Simulation summary

Formula & Space group & Theory & Result \\
\hline
Sc9Rb2Te12 & P-31m, No. 162 & r2SCAN & B0 36 GPa \\
La4Cu2O4(SO4)Se2 & Ccce & HSEsol & cell volume per atom 16 A^3/atom \\